Simulation summary

the gas-phase ion-pair formation e⁻ + GeMe3(NC4H8) → GeMe2(NC4H8)⁺ + CH3⁻ + e⁻, ligand: pyrrolidino | PBE0-D3(BJ)//ωB97X-D3(BJ) (remark: not checked against measurements) | thermochemical threshold at 0 K 8.83 eV
gas-phase dissociative electron attachment e⁻ + Mo(vinyl)F5 → Mo(vinyl)F4⁻ + F | ωB97M-V//ωB97X-D3(BJ) (remark: not checked against measurements) | thermochemical threshold at 0 K 0.09 eV
gas-phase dissociative ionization e⁻ + Ge(OMe)3 → Ge(OMe)2 + OCH3⁺ (rearranged) + 2 e⁻ | r2SCAN-D4//ωB97X-D3(BJ) (remark: not checked against measurements) | thermochemical threshold at 0 K 8.95 eV
gas-phase dissociative electron attachment e⁻ + BMe(AsH3) → B(AsH3) + CH3⁻ | r2SCAN-D4//ωB97X-D3(BJ) (remark: not checked against measurements; a ground state's spin is unsure) | thermochemical threshold at 0 K 3.55 eV
gas-phase negative ion formation via e⁻ + MoF6 → MoF5 + F⁻ | r2SCAN-D4//ωB97X-D3(BJ) (remark: not checked against measurements) | thermochemical threshold at 0 K 0.88 eV
gas-phase negative ion formation via e⁻ + SnCl2(OH2) → SnCl(OH2) + Cl⁻ | r2SCAN-D4//ωB97X-D3(BJ) (remark: not checked against measurements) | thermochemical threshold at 0 K 0.63 eV
gas-phase dissociative ionization e⁻ + InMe2(NEtMe) → InMe2 + NEtMe⁺ (rearranged) + 2 e⁻ | ωB97M-V//ωB97X-D3(BJ) (remark: not checked against measurements) | thermochemical threshold at 0 K 7.86 eV
the gas-phase dissociative ionization e⁻ + Pt(CO)2(NH3) → Pt(CO)2 + NH3⁺ + 2 e⁻ | r2SCAN-D4//ωB97X-D3(BJ) (remark: not checked against measurements) | thermochemical threshold at 0 K 10.52 eV